Calculated properties

At the r²SCAN with half a core hole level, an O atom (neighbours Ga at 1.88 Å (which has 4 O), In at 2.03 Å (5 O), In at 2.11 Å (3 O); 3.15 Å from the defect) at an O vacancy (charge 0; the missing O was bonded to 1 In and 2 Ga; nearest metals In at 1.6 Å, Ga at 1.6 Å, Ga at 2.5 Å, Ga at 3.3 Å and Ga at 3.6 Å) in amorphous InGaZnO4 of low density (4.75 g/cm³) (remark: such values missed their lab check; a learned potential made the glass; includes a lasting rearrangement of the glass) shows a change in oxygen K-edge X-ray absorption onset energy from that of the same atom without the defect of -0.42 eV and a ΔE_centroid (O K-edge XAS, relative to the same atom without the defect) of -0.16 eV.